monoclinic ZrO2 [P21/c], interstitial H next to interstitial O, charge 0, spin 1/2, about C1 symmetry, nucleus: O with 3 Zr at 2.04 to 2.13 Å, 2.38 Å from the atom with the most spin by HSE06 (remark: this charge is never the stable one) => ¹⁷O principal hyperfine coupling constant (smallest in magnitude) -11.2 MHz, ¹⁷O A-tensor eigenvalue of intermediate magnitude -11.6 MHz, ¹⁷O A-tensor eigenvalue of largest magnitude -47.9 MHz, core contribution to the ¹⁷O Fermi contact term 10.1 MHz
wurtzite ZnO [P63mc], interstitial Cu, charge +1, no free-carrier scattering, 1e20 defects/cm³ by r2SCAN + T-matrix and Boltzmann transport (remark: this method missed its lab check on dopants that give free carriers; the defect's scattering is probably a little low) => phonon thermal conductivity normal to the c-axis at 300 K 25.7 W/m-K, κ_L ∥ c at 300 K 29.1 W/m-K
hydrogenated amorphous silicon, with 10% H (modelled as H12Si108), reaction Si-H + HF → Si-F + H2 of one molecule with one Si-H bond, at one 1.49 Å bond picked as typical, with the attacked Si bonded to 2 H and 2 Si, and the leaving H to 1 Si by r2SCAN on r2SCAN+rVV10 geometries (remark: barely checked against measurements; a learned potential made the glass; probably about 0.2 eV too low, to judge by coupled cluster on molecules) => activation energy relative to the molecule's lowest-energy state next to the bond 0.99 eV
gas-phase dissociative electron attachment e⁻ + SbCl2(NMe2) → SbCl2 + NMe2⁻ by r2SCAN-D4//ωB97X-D3(BJ) (remark: not checked against measurements) => thermodynamic threshold energy at 0 K 1.77 eV
Ru(0001) (clean surface), HfCl4 adsorbed on a full inhibitor layer of butanethiol (bound by BuSH → C4H9S* + ½ H2; 5.7 per nm²), less one molecule per cell,, surface cell area 1.57 nm² by optB88-vdW//r2SCAN+rVV10 (remark: not checked against measurements) => energy of molecular adsorption, with negative values meaning bound -0.57 eV
gaseous OsH3, name: osmium trihydride by r2SCAN-D4//ωB97X-D3(BJ) (remark: not checked against measurements) => vertical ionization potential 8.71 eV, AIE 8.54 eV, VEA 0.79 eV
hydroxylated monoclinic HfO2(-111), with 2.3 terminal OH and 2.3 bridging OH per nm², band of the bend of OH bonded to two Hf (the 5th highest in wavenumber of 5 such; one mode per cell) at the reacting site after the step O-H* + HfI4 → O-HfI3* + HI, 1.3 nm² cell by PBEsol (remark: not checked against measurements; the product may have lower forms; rough, from few k-points) => IR intensity per cell summed over both in-plane directions 260 km/mol
non-crystalline TiO2 with 4.1 surface OH groups per square nanometer, reaction [C4H9S]* + MoCl5 → Cl* + [C4H9S]MoCl4 at a full inhibitor layer of butanethiol (bound by BuSH + OH* → C4H9S* + H2O; 2.7 per nm²), less one molecule per cell,, surface cell area 1.46 nm² by optB88-vdW//r2SCAN+rVV10 (remark: not checked against measurements; from a constrained structure, not a true saddle; one patch of a glass that a learned potential made; the products lie above the transition state) => TS energy relative to separated reactants -1.46 eV
cubic iridium [Fm-3m, no. 225], freestanding (100) thin film (t = 0.77 nm), 4 atomic planes, ordered array of 6.7 Cl adatoms per nm² on the upper surface, at 300 K, current flow in the [001] direction by RPBE on rescaled r2SCAN geometries (remark: not checked against measurements) => ballistic Landauer conductance per unit width at μ − E_F = -0.2 eV 15.8 G₀/nm, ballistic Landauer conductance per unit width at μ − E_F = -0.1 eV 14.9 G₀/nm, ballistic Landauer conductance per unit width at μ − E_F = +0.1 eV 13.8 G₀/nm, ballistic Landauer conductance per unit width at μ − E_F = +0.2 eV 12.4 G₀/nm
gas-phase dissociation SnCl3(OSiMe3)⁻ → SnCl2(OSiMe3)⁻ + Cl by ωB97M-V//ωB97X-D3(BJ) (remark: not checked against measurements) => ΔE_diss(0 K) 1.96 eV
otherwise H-covered 4H-SiC(11-20), reaction H(g) + Cl* → HCl(g) (abstraction by a radical) at a surface Si atom, a neighbouring C bears H, 1.07 nm² cell by r2SCAN+rVV10 => d(H–Cl) at the TS (bond formed) 1.53 Å, d(Si–Cl) at the TS (bond cleaved) 2.39 Å, lower bound on the magnitude of the imaginary frequency at the transition state 340 cm⁻¹
oxygen-vacancy–nitrogen complex near the interface of an amorphous Al2O3 film on amorphous In3GaZn2O8, 0.6 Å from interface 2 on the amorphous In3GaZn2O8 side by TASK (remark: one site in one model; the glass itself may hold the carrier; includes a wider rearrangement of the stack; the same calculation in HSE06 missed its lab check) => (+3/+1) charge transition level above the VBM of amorphous In3GaZn2O8 0.69 eV, (+3/0) charge transition level above the VBM of amorphous In3GaZn2O8 0.62 eV
the gas-phase dissociative ionization e⁻ + SnCl2(OMe) → SnCl(OMe)⁺ + Cl + 2 e⁻ by ωB97M-V//ωB97X-D3(BJ) (remark: not checked against measurements) => thermodynamic threshold energy at 0 K 11.08 eV
polar orthorhombic (Pca21) ZrO2 with La on 6.25% of the cation sites and compensating vacancies on 1.56% of the O sites, (001) film, -2% biaxial strain, Zr30La2O63 SQS cell, single domain, axis 1 = long axis, axis 3 ∥ P (fluorite reference) by r2SCAN (remark: not checked against measurements) => elastic stiffness coefficient c11 (Voigt notation) 388 GPa, elastic stiffness coefficient c22 (Voigt notation) 352 GPa, elastic stiffness coefficient c33 (Voigt notation) 384 GPa, elastic stiffness coefficient c23 (Voigt notation) 139 GPa, elastic stiffness coefficient c13 (Voigt notation) 127 GPa, elastic stiffness coefficient c12 (Voigt notation) 166 GPa
adsorbate-free (111) surface of CoSi2 with Si/Co/Si as its top three atomic layers, surface Si atom (bonded to 4 Co and 2 Si, and to C of the adsorbate; 1.4 Å below the adsorbate-free surface's top heavy atom) beside reacted CF2 (split into CF (on Co and Si) and F (on Si)), adsorption density 0.91 nm⁻² by r2SCAN ΔSCF on r2SCAN+rVV10 geometries (remark: its lab check passed, but had no case like this; other products may be lower) => Si 2p3/2 binding energy (referenced to the Fermi level, calibrated to one measured line) 99.56 eV, E_B(Si 2p3/2) − E_B(substrate Si 2p3/2) 0.17 eV, initial-state Si 2p3/2 chemical shift referenced to the substrate signal 0.11 eV, relaxation contribution to the Si 2p3/2 chemical shift with respect to the substrate peak 0.06 eV
fluorinated β-Ga2O3(010), with 11.6 F per nm², ligand transfer F* + TiCl4 → Cl* + TiFCl3, which hands Cl to a top Ga atom (originally bonded to 3 F and 2 O; already with 1 Cl in place of as many F), 1.37 nm² cell by rev-vdW-DF2//r2SCAN+rVV10 (remark: r2SCAN+rVV10 missed its lab check on barriers; a higher saddle may lie on the way; a lower path may exist; the surface is metastable, as it has a lower form) => E(TS) − E(adsorbed state) 0.72 eV, TS energy relative to separated reactants -0.26 eV, activation energy of the reverse reaction, measured from the adsorbed products 0.65 eV
chlorinated α-Al2O3(0001), with 5.1 terminal Cl and 5.1 bridging OH per nm², band of the bend of OH bonded to three Al (the lower in wavenumber of 2 such; 7 modes per cell), 1.4 nm² surface cell by PBEsol (remark: not checked against measurements; less sure, as it couples to atoms that were held; rough, from few k-points) => IR intensity per cell summed over both in-plane directions 1300 km/mol
amorphous In-Ga-Zn-O (In:Ga:Zn = 5:1:3), Ga atom (bonded to 4 O; 3.62 Å from the defect) at an O vacancy holding one H (charge +1; as H on metal; the missing O was bonded to 2 In, 1 Ga and 1 Zn; nearest metals Ga at 2.0 Å, In at 2.3 Å, In at 2.5 Å, Zn at 2.5 Å and In at 3.4 Å) by LAK on r2SCAN geometries (remark: such values missed their lab check; a learned potential made the glass) => ⁷¹Ga quadrupolar coupling constant C_Q 13.0 MHz
polar orthorhombic (Pca21) ZrO2 with In on 6.25% of the cation sites and Ta on 6.25% of the cation sites, stress-free, Zr28In2Ta2O64 SQS supercell, one configuration by HSE06 (remark: not checked against measurements) => cell length a 5.271 Å, b-axis length 5.049 Å, lattice constant c 5.081 Å
Cl occupying the oxygen site in amorphous 3:1:1 In-Ga-Zn oxide, mean over sites, Fermi level at the conduction band minimum, against ½Cl2 and ½O2 by HSE06 (relaxed in HSE06) (remark: a learned potential made the glass; not checked against measurements; some sites trap no further electrons) => defect formation energy, q = +1 1.47 eV
decomposition of surface-bound Ta(CH3O)3 to surface-bound Ta(CH3O)2 and CH3O on silicon-terminated TaSi2(10-12) by RPBE//rev-vdW-DF2 (remark: the surface itself rearranges; only an estimate, as no saddle converged) => activation energy (E_a) relative to the adsorbed reactant state 0.78 eV
elementary step CH3CHNCH3* → CH3CNCH3* + H* on the Si-terminated (011) surface of IrSi (axes b < a < c) by optB88-vdW//rev-vdW-DF2 (remark: not checked against measurements) => ΔE_r (each adsorbed species calculated separately) -0.25 eV
polar o-HfO2 with 6.25% of the cations replaced by Si, (111)-oriented film at -1% epitaxial strain, biaxial, one Hf30Si2O64 special quasirandom structure, uniform switching in which polar layers become spacers and vice versa by PBEsol (remark: not checked against measurements) => E_reversed − E_initial (dopants fixed in place) 0.0 meV per formula unit, P_sp (half the switching charge along c) 39.3 μC cm⁻²
second intermediate in the aqueous cleavage of the B-O bond of B(OH)2-OPO(OH)2 (a cluster model of borophosphosilicate glass) by OH⁻, 3 further explicit waters, etchant at 1 mol/L, associative path; at this point: adduct by ωB97M-V/SMD//B3LYP-D4 => bond order (Wiberg) of the B–O linkage to the departing fragment 0.66, IAO charge on the central B atom 0.89 e, net atomic charge of the leaving O from IAO population analysis -0.89 e